Simulation summary

With PBEsol + transition-state theory with r²SCAN vibrations, we obtain for the Mo vacancy on Mo/Si-terminated C11b MoSi2(110) (ideal cut) (remark: the same calculation in r2SCAN missed its lab check on pure metals' adatoms; a lower path may exist; this ideal face wouldn't be stable in equilibrium) a log10[Dd (cm²/s)] along [-110] at T = 300 °C of -22.8.
With RPBE + transition-state theory with r²SCAN vibrations, we obtain for the Nb vacancy on the Nb/Si-terminated (11-20) surface of C40 NbSi2 (ideal bulk truncation, energetically most favorable termination) (remark: the same calculation in r2SCAN missed its lab check on pure metals' adatoms; a lower path may exist; may not be converged with the cell's size; this ideal face wouldn't be stable in equilibrium) a log10[Dd (cm²/s)] along [001] at T = 300 °C of -31.6, a lg(δD) for surface mass transport parallel to [001], δD in cm³/s, T = 100 °C, stoichiometric crystal of -59.1, a lg(δD) for surface mass transport parallel to [001], δD in cm³/s, T = 300 °C, stoichiometric crystal of -41.3 and a lg(δD) for surface mass transport parallel to [001], δD in cm³/s, T = 400 °C, stoichiometric crystal of -36.4.
Calculations on a W monovacancy (V_W) in Si2W (I4/mmm, #139) with RPBE + transition-state theory with r²SCAN vibrations (remark: the same calculation in r2SCAN missed its lab check on diffusion in compounds) yield a lg D of the defect itself, ⊥ c, 300 °C, D in cm² s⁻¹ of -49.3.
Calculations on Al–vacancy pair on the Ir sublattice in Al3Ir (P6_3/mmc, #194) with PBEsol + transition-state theory with r²SCAN vibrations (remark: the same calculation in r2SCAN missed its lab check on diffusion in compounds; its lowest form is Al vacancy plus 2 × Al on Ir's site; a lower path may exist; may depend on the cell's size; may not be converged with the cell's size; the crystal distorts easily, so it may depend on the cell; an unusually large prefactor, for which the harmonic approximation is untested) yield a log10(D_defect,c / cm² s⁻¹) at 300 °C of -28.6.